Calculated properties

Task: estimate the harmonic transition-state theory on rev-vdW-DF2 result for the reaction (Cp)* → cyclo[CCHCHCHCH]* + H* on Ni/Si-terminated NiSi(010) (axes b < a < c) (remark: this method missed its lab check on barriers; a much lower path may exist).
Answer: log10(k_f/s⁻¹) at 200 °C -0.6, log10(k_f/s⁻¹) at 300 °C 2.1, log10(k_f/s⁻¹) at 400 °C 3.9 and log10 of the backward rate constant in site⁻¹ s⁻¹ at 300 °C and unit coverages 2.9

Q: What does harmonic transition-state theory on optB88-vdW//rev-vdW-DF2 give for the reaction RuCl(CO)3* → Ru(CO)3* + Cl* on Ru(0001) (remark: the same calculation in rev-vdW-DF2 missed its lab check on barriers)?
A: The log10(k_f/s⁻¹) at 200 °C is 12.1, the log10(k_f/s⁻¹) at 300 °C is 12.2, the log10(k_f/s⁻¹) at 400 °C is 12.2 and the log10 of the backward rate constant in site⁻¹ s⁻¹ at 300 °C and unit coverages is 11.3.

Task: estimate the harmonic transition-state theory on RPBE//rev-vdW-DF2 result for the reaction CH2CHC(C)O* + O* → CHCHC(C)O* + OH* on the Mo(321) surface.
Answer: log10 k_fwd (s⁻¹ per site, unit coverages) at 200 °C -2.0, log10 k_fwd (s⁻¹ per site, unit coverages) at 300 °C 0.5, log10 k_fwd (s⁻¹ per site, unit coverages) at 400 °C 2.3 and log10 of the backward rate constant in site⁻¹ s⁻¹ at 300 °C and unit coverages 3.6

Task: estimate the harmonic transition-state theory on RPBE//rev-vdW-DF2 result for H2O(a) → OH(a) + H(a) on the Si-terminated (10-12) face of NbSi2 (remark: a lower path, on which other bonds change too, may exist).
Answer: log10(k_f/s⁻¹) at 200 °C 4.9, log10(k_f/s⁻¹) at 300 °C 6.0, log10(k_f/s⁻¹) at 400 °C 6.9, log10 of the backward rate constant in site⁻¹ s⁻¹ at 300 °C and unit coverages -2.4 and log10 of the reactive sticking coefficient at 300 °C -8.5

Task: estimate the harmonic transition-state theory on optB88-vdW//rev-vdW-DF2 result for the dissociation of Ir(acac)2* into Ir(acac)* and acac* on the Ir(211) surface (acac: acetylacetonate) (remark: the same calculation in rev-vdW-DF2 missed its lab check on barriers; the saddle is mainly another motion than the bond's breaking).
Answer: log10(k_f/s⁻¹) at 200 °C 8.3, log10(k_f/s⁻¹) at 300 °C 9.2, log10(k_f/s⁻¹) at 400 °C 9.8 and log10 of the backward rate constant in site⁻¹ s⁻¹ at 300 °C and unit coverages 5.4

Q: What does harmonic transition-state theory on rev-vdW-DF2 give for the decomposition of chemisorbed or physisorbed CHOH to surface-bound COH and H on Al/Rh-terminated RhAl(110) (remark: this method missed its lab check on barriers)?
A: The log10(k_f/s⁻¹) at 200 °C is 7.1, the log10(k_f/s⁻¹) at 300 °C is 8.1, the log10(k_f/s⁻¹) at 400 °C is 8.9 and the log10 of the backward rate constant in site⁻¹ s⁻¹ at 300 °C and unit coverages is 4.9.

Q: What does harmonic transition-state theory on rev-vdW-DF2 give for the reaction Mo((CH3)3CN)2(N(CH3)2)N* + H* → Mo((CH3)3CN)2N* + HN(CH3)2* on Mo/N-terminated β-Mo2N(001) (remark: this method missed its lab check on barriers; the program warned about an electronic state)?
A: The log10 k_fwd (s⁻¹ per site, unit coverages) at 200 °C is -3.5, the log10 k_fwd (s⁻¹ per site, unit coverages) at 300 °C is -0.5, the log10 k_fwd (s⁻¹ per site, unit coverages) at 400 °C is 1.5 and the log10 of the backward rate constant in site⁻¹ s⁻¹ at 300 °C and unit coverages is 4.4.

Task: estimate the harmonic transition-state theory on optB88-vdW//rev-vdW-DF2 result for the decomposition of adsorbed Al(CH3CH(CH3)O)I2 to adsorbed AlI2 and CH3CH(CH3)O fragments on the Al-terminated (110) surface of γ-TiAl (remark: the same calculation in rev-vdW-DF2 missed its lab check on barriers).
Answer: log10(k_f/s⁻¹) at 200 °C 4.7, log10(k_f/s⁻¹) at 300 °C 6.2, log10(k_f/s⁻¹) at 400 °C 7.2, log10 of the backward rate constant in site⁻¹ s⁻¹ at 300 °C and unit coverages 9.0 and log10 of the reactive sticking coefficient at 300 °C 0.0

Q: What does harmonic transition-state theory on rev-vdW-DF2 give for the loss of one O atom from adsorbed CHCHO to the Ni(111) surface, leaving C2H2* and O* (remark: this method missed its lab check on barriers)?
A: The log10(k_f/s⁻¹) at 200 °C is 3.0, the log10(k_f/s⁻¹) at 300 °C is 4.7, the log10(k_f/s⁻¹) at 400 °C is 5.8 and the log10 of the backward rate constant in site⁻¹ s⁻¹ at 300 °C and unit coverages is -1.6.

Q: What does harmonic transition-state theory on RPBE//rev-vdW-DF2 give for the TiF2* + H* reaction yielding TiF* + HF* on the Si-terminated (021) face of TiSi2 in the C49 structure (axis convention a < c < b) (remark: the surface itself rearranges; the saddle is only one stage's, and another may be higher; DFT didn't follow the whole path)?
A: The log10 k_fwd (s⁻¹ per site, unit coverages) at 200 °C is -3.0, the log10 k_fwd (s⁻¹ per site, unit coverages) at 300 °C is -0.1 and the log10 k_fwd (s⁻¹ per site, unit coverages) at 400 °C is 2.0.

Q: What does harmonic transition-state theory on rev-vdW-DF2 give for the surface reaction CH3NH2* → CH2NH2* + H* on the Ni-terminated δ-Ni2Si(100) surface (axes b < a < c) (remark: this method missed its lab check on barriers)?
A: The log10(k_f/s⁻¹) at 200 °C is 2.5, the log10(k_f/s⁻¹) at 300 °C is 4.1, the log10(k_f/s⁻¹) at 400 °C is 5.3, the log10 of the backward rate constant in site⁻¹ s⁻¹ at 300 °C and unit coverages is 8.8 and the log10 of the reactive sticking coefficient at 300 °C is -0.6.

Q: What does harmonic transition-state theory on RPBE//rev-vdW-DF2 give for the reaction Ti(N(CH3)2)3(Cp)* + H* → Ti(N(CH3)2)3* + CpH* on Al-terminated Al3Ti(110) (remark: only an estimate, as no saddle converged)?
A: The log10 k_fwd (s⁻¹ per site, unit coverages) at 200 °C is -8.8, the log10 k_fwd (s⁻¹ per site, unit coverages) at 300 °C is -5.0, the log10 k_fwd (s⁻¹ per site, unit coverages) at 400 °C is -2.4 and the log10 of the backward rate constant in site⁻¹ s⁻¹ at 300 °C and unit coverages is -9.9.

Q: What does harmonic transition-state theory on r²SCAN+rVV10//rev-vdW-DF2 give for the reaction Ti(N(CH3)2)2* → Ti(N(CH3)2)* + N(CH3)2* on N/Ti-terminated TiN(100) (remark: the same calculation in rev-vdW-DF2 missed its lab check on barriers)?
A: The log10(k_f/s⁻¹) at 200 °C is -9.2, the log10(k_f/s⁻¹) at 300 °C is -5.4, the log10(k_f/s⁻¹) at 400 °C is -2.7 and the log10 of the backward rate constant in site⁻¹ s⁻¹ at 300 °C and unit coverages is 7.8.

Task: estimate the harmonic transition-state theory on RPBE//rev-vdW-DF2 result for the loss of one H atom from adsorbed CHCHCHCHCHO to the Cu(111) surface, leaving CHCHCCHCHO* and H*.
Answer: log10(k_f/s⁻¹) at 200 °C 4.0, log10(k_f/s⁻¹) at 300 °C 5.7, log10(k_f/s⁻¹) at 400 °C 6.9 and log10 of the backward rate constant in site⁻¹ s⁻¹ at 300 °C and unit coverages 9.0

Q: What does harmonic transition-state theory on RPBE//rev-vdW-DF2 give for chlorine-assisted abstraction BH3* + Cl* → BH2* + HCl* on Rh(111) precovered with 6.0 Cl per nm² (slab area 1.01 × 10⁻¹⁴ cm² per cell) (remark: the barrier may be too high, as the path starts above the reactants' lowest state; the layer rearranges into a higher form than its reference, and a lower one may exist; only an estimate, as no saddle converged)?
A: The log10 k_fwd (s⁻¹ per site, unit coverages) at 200 °C is 0.8, the log10 k_fwd (s⁻¹ per site, unit coverages) at 300 °C is 3.0, the log10 k_fwd (s⁻¹ per site, unit coverages) at 400 °C is 4.5 and the log10 of the backward rate constant in site⁻¹ s⁻¹ at 300 °C and unit coverages is 4.6.

Q: What does harmonic transition-state theory on RPBE//rev-vdW-DF2 give for TaCl5* + AlCl3* -> AlCl4* + TaCl4* on Al-terminated Al3Ta (110) (remark: close to its periodic image, so may depend on the cell's size; the barrier may be too low, as DFT didn't follow the whole path)?
A: The log10 k_fwd (s⁻¹ per site, unit coverages) at 200 °C is 1.9, the log10 k_fwd (s⁻¹ per site, unit coverages) at 300 °C is 3.7 and the log10 k_fwd (s⁻¹ per site, unit coverages) at 400 °C is 4.9.

Task: estimate the harmonic transition-state theory on RPBE//rev-vdW-DF2 result for the decomposition of chemisorbed or physisorbed CH3CH2CH2CH to surface-bound CH3CH2CH2C and H on Al/Sc-terminated Al3Sc(111).
Answer: log10(k_f/s⁻¹) at 200 °C 1.0, log10(k_f/s⁻¹) at 300 °C 3.1, log10(k_f/s⁻¹) at 400 °C 4.7 and log10 of the backward rate constant in site⁻¹ s⁻¹ at 300 °C and unit coverages 7.5

Task: estimate the harmonic transition-state theory on r²SCAN+rVV10//rev-vdW-DF2 result for the reaction AlHCl* → AlH* + Cl* on Al/Ir-terminated IrAl(110) (remark: the same calculation in rev-vdW-DF2 missed its lab check on barriers; a bond is so stretched that an adsorbate may be little more than its pieces).
Answer: log10(k_f/s⁻¹) at 200 °C -1.3, log10(k_f/s⁻¹) at 300 °C 1.1 and log10(k_f/s⁻¹) at 400 °C 2.7

Task: estimate the harmonic transition-state theory on RPBE//rev-vdW-DF2 result for the loss of one H atom from adsorbed CH2C to the Co(0001) surface, leaving CHC* and H*.
Answer: log10(k_f/s⁻¹) at 200 °C 5.3, log10(k_f/s⁻¹) at 300 °C 6.6, log10(k_f/s⁻¹) at 400 °C 7.5 and log10 of the backward rate constant in site⁻¹ s⁻¹ at 300 °C and unit coverages 5.6

Q: What does harmonic transition-state theory on rev-vdW-DF2 give for C2H2(ads) → CHC(ads) + H(ads) on Si-terminated tetragonal MoSi2(112) (remark: this method missed its lab check on barriers)?
A: The log10(k_f/s⁻¹) at 200 °C is 4.3, the log10(k_f/s⁻¹) at 300 °C is 5.9, the log10(k_f/s⁻¹) at 400 °C is 7.0, the log10 of the backward rate constant in site⁻¹ s⁻¹ at 300 °C and unit coverages is 2.9 and the log10 of the reactive sticking coefficient at 300 °C is 0.0.

Task: estimate the harmonic transition-state theory on r²SCAN+rVV10//rev-vdW-DF2 result for the decomposition of surface-bound MoO(OH) to surface-bound MoO and OH on silicon-terminated Mo5Si3(110) (remark: the same calculation in rev-vdW-DF2 missed its lab check on barriers; only an estimate, as no saddle converged).
Answer: log10(k_f/s⁻¹) at 200 °C 7.2, log10(k_f/s⁻¹) at 300 °C 8.2, log10(k_f/s⁻¹) at 400 °C 8.9 and log10 of the backward rate constant in site⁻¹ s⁻¹ at 300 °C and unit coverages 11.0

Q: What does harmonic transition-state theory on optB88-vdW//rev-vdW-DF2 give for the reaction cyclo[CH2CH2CH2CH2CH]* → cyclo[CH2CH2CH2CHCH]* + H* on Si/Ti-terminated Ti5Si3(0001) (remark: the same calculation in rev-vdW-DF2 missed its lab check on barriers; the program warned about an electronic state)?
A: The log10(k_f/s⁻¹) at 200 °C is 4.9, the log10(k_f/s⁻¹) at 300 °C is 6.3, the log10(k_f/s⁻¹) at 400 °C is 7.3 and the log10 of the backward rate constant in site⁻¹ s⁻¹ at 300 °C and unit coverages is -1.1.

Task: estimate the harmonic transition-state theory on r²SCAN+rVV10//rev-vdW-DF2 result for the reaction MoOCl4* + Si* → MoOCl3* + SiCl* on Si-terminated Mo3Si(110) (remark: the same calculation in rev-vdW-DF2 missed its lab check on barriers).
Answer: log10 k_fwd (s⁻¹ per site, unit coverages) at 200 °C 5.1, log10 k_fwd (s⁻¹ per site, unit coverages) at 300 °C 6.5, log10 k_fwd (s⁻¹ per site, unit coverages) at 400 °C 7.4 and log10 of the backward rate constant in site⁻¹ s⁻¹ at 300 °C and unit coverages 3.2

Task: estimate the harmonic transition-state theory on RPBE//rev-vdW-DF2 result for the reaction SiH2F2* → SiH2F* + F* on Si-terminated TaSi2(10-12).
Answer: log10(k_f/s⁻¹) at 200 °C 6.8, log10(k_f/s⁻¹) at 300 °C 7.8, log10(k_f/s⁻¹) at 400 °C 8.5, log10 of the backward rate constant in site⁻¹ s⁻¹ at 300 °C and unit coverages 7.2 and log10 of the reactive sticking coefficient at 300 °C -8.4

Q: What does harmonic transition-state theory on optB88-vdW//rev-vdW-DF2 give for CH2C(ads) → CH2(ads) + C(ads) on mixed-terminated (Al/Ni) NiAl(110) (remark: the same calculation in rev-vdW-DF2 missed its lab check on barriers)?
A: The log10(k_f/s⁻¹) at 200 °C is -4.3, the log10(k_f/s⁻¹) at 300 °C is -1.3, the log10(k_f/s⁻¹) at 400 °C is 0.8 and the log10 of the backward rate constant in site⁻¹ s⁻¹ at 300 °C and unit coverages is 5.3.

Task: estimate the harmonic transition-state theory on rev-vdW-DF2 result for the reaction CH3NH2* → CH3* + NH2* on Al-terminated θ-CuAl2(001) (remark: this method missed its lab check on barriers).
Answer: log10(k_f/s⁻¹) at 200 °C -6.3, log10(k_f/s⁻¹) at 300 °C -2.8, log10(k_f/s⁻¹) at 400 °C -0.4, log10 of the backward rate constant in site⁻¹ s⁻¹ at 300 °C and unit coverages -12.9 and log10 of the reactive sticking coefficient at 300 °C -10.2